{"formula": "α-cristobalite SiO2(101) with 4.9 single silanols per nm²", "case": "reaction O-AlMeCl* + NH3 → O-AlCl(NH2)* + CH4 (co-reactant's ligand exchange; following O-H* + AlMe2Cl → O-AlMeCl* + CH4; the grafted Al is bonded to one O and one OH of the surface), 1.63 nm² cell", "xc": "HSE06-D3(BJ)//r2SCAN+rVV10", "remark": "not checked against measurements", "adsorption energy before reaction (negative if bound) [eV]": -1.29, "reaction energy (from the separated reactants to the separated products) [eV]": -0.84, "reaction energy (from the separated reactants to the separated products, at the best site found) [eV]": -1.03, "reaction energy (from the separated reactants to the adsorbed products, before desorption) [eV]": -1.03, "desorption energy of the gaseous product [eV]": 0.18}
{"formula": "Si(111), with one H on each top Si atom", "case": "etch step (*Si)GeH2Cl + HCl(g) → *SiH + GeH2Cl2(g) (HCl breaking the last Ge-Si back bond), 1.15 nm² cell", "xc": "HSE06-D3(BJ)//r2SCAN+rVV10", "remark": "not checked against measurements", "adsorption energy before reaction (negative if bound) [eV]": -0.29, "reaction energy (from the separated reactants to the separated products) [eV]": 0.04, "reaction energy (from the separated reactants to the adsorbed products, before desorption) [eV]": -0.29, "desorption energy of the gaseous product [eV]": 0.33}